B<sub>6</sub>ErMn<sub>2</sub> [Immm] (wavelength: 633, thickness: 10) was studied in r2SCAN, from the optical spectrum, where its plasma energy of the free electrons equals 2.75 eV.
Fe<sub>5</sub>Pt<sub>4</sub> [I4/mmm] was studied in r2SCAN, from the optical spectrum, where its plasma energy of the free electrons equals 5.65 eV.
Within r2SCAN+rVV10, from the optical spectrum, RhTe<sub>2</sub> [Pa-3] is found to have a plasma energy of the free electrons of 4.01 eV.
Within r2SCAN, from the optical spectrum, Ga8Se [I4/mmm] is found to have a plasma energy of the free electrons of 7.66 eV.
C<sub>5</sub>Rh<sub>3</sub>Sr<sub>4</sub> [C2/m] was studied in r2SCAN, from the optical spectrum, where its plasma energy of the free electrons equals 2.06 eV.
La<sub>3</sub>SbSe<sub>2</sub> [Immm] (wavelength: 633, thickness: 10) was studied in PBEsol, from the optical spectrum, where its plasma energy of the free electrons equals 4.27 eV.
Within r2SCAN+rVV10, from the optical spectrum, AsBi<sub>3</sub>Te<sub>2</sub> [C2/c] is found to have a plasma energy of the free electrons of 6.19 eV.
Within PBEsol, from the optical spectrum, Sr5Hg2 [C2/c] (wavelength: 555, thickness: 200) is found to have a plasma energy of the free electrons of 1.73 eV.
Heusler Co<sub>2</sub>GaMn was studied in r2SCAN, from the optical spectrum, where its plasma energy of the free electrons equals 3.27 eV.
Within r2SCAN, from the optical spectrum, MgPd<sub>5</sub>Te [P4/mmm] is found to have a plasma energy of the free electrons of 3.38 eV.
Within r2SCAN, from the optical spectrum, filled β-Mn-type Mo<sub>3</sub>NPt<sub>2</sub> is found to have a plasma energy of the free electrons of 1.22 eV.
Nb<sub>5</sub>Ta<sub>6</sub> [C2/m] was studied in r2SCAN+rVV10, from the optical spectrum, where its plasma energy of the free electrons equals 7.17 eV.